compound, symmetry, case, functional, result
monoclinic BaSr5O6, C2/m, (10-1)-oriented surface, DFT-r2SCAN, surface energy γ 0.6 J m⁻²
tetragonal lutetium tetraboride, P4/mbm, -, DFT-r2SCAN, atomic volume 10 Å^3/atom